- unsupported (110) slab of rutile TiO₂ (space group P42/mnm) containing 6 cation layers, 2×1 cell with bare faces: 1 Y substituted for Ti, 1 H_i, 38 Å² cell, dopants in the central layers: one-shot HSE06 on r²SCAN+rVV10 orbitals and geometries (remark: not checked against measurements; one-shot gaps come out too wide in this compound; the k-mesh can miss a band edge) electron affinity χ on the side with the higher vacuum level 4.69 eV, electron affinity E_ea of the termination with the lower vacuum energy 4.25 eV, calculated band gap (counting any surface states) 3.72 eV
- free-standing Hf₀.₅Zr₀.₅O₂ slab (parent phase: antipolar orthorhombic Pbca, orientation: (001), cation layers: 6), Miller indices referred to a 10.0 × 5.2 × 5.1 Å cell, alternating Hf and Zr planes, 2 O replaced by NH per 53 Å² cell on each surface: one-shot HSE06 on r²SCAN+rVV10 orbitals and geometries (remark: not checked against measurements; sensitive to the arrangement of H; the k-mesh can miss a band edge) E_vac − E_CBM(bulk) averaged over both faces 2.11 eV
- unsupported w-ZnO(0001) film (P6_3mc, 7 cation layers), (2×2) cell, OH⁻(ads) on the (+) face, H⁺(ads) on the (−) face, 2 of each per 36 Å²: one-shot HSE06 on r²SCAN+rVV10 orbitals and geometries (remark: not checked against measurements; sensitive to the arrangement of H; the k-mesh can miss a band edge) E_vac − E_CBM(bulk) at the positive polar face 2.85 eV, electron affinity E_vac − E_C (bulk E_C, surface with negative bound polarization charge) 3.27 eV
- unsupported (110) slab of rutile TiO₂ (space group P42/mnm) containing 6 cation layers, p(2×1), clean surfaces, 2 substitutional Ga at Ti sites with 1 O vacancy per 38 Å² cell, dopants in the middle of the film: one-shot HSE06 on r²SCAN+rVV10 orbitals and geometries (remark: not checked against measurements; one-shot gaps come out too wide in this compound; the k-mesh can miss a band edge) electron affinity χ on the side with the higher vacuum level 4.82 eV, electron affinity E_ea of the termination with the lower vacuum energy 4.45 eV, calculated band gap (counting any surface states) 3.61 eV